formula, symmetry, theory, binding energy of the lowest singlet exciton by the Bethe-Salpeter equation [eV], height of the first bright exciton above the lowest singlet [meV], separation of the lowest singlet from the first that isn't dark [meV], total oscillator strength of the first bright exciton [per nm³], best-polarised oscillator strength of the first bright exciton [per nm³], height of the lowest singlet exciton above the lowest triplet [meV]
rhombohedral BPH6, "R3, #146", the Bethe-Salpeter equation (on r²SCAN's bands), 1.421, 0.000, 0.000, 1.38, 4.1, 576.7